Compound  Symmetry  Theory  Calculated E$_{gap}$ [eV]
Ca$_2$GeIn$_2$Sr  #63  HSE06  0.00
Al$_2$CoNb$_4$Ni$_5$  #38  r2SCAN  0.00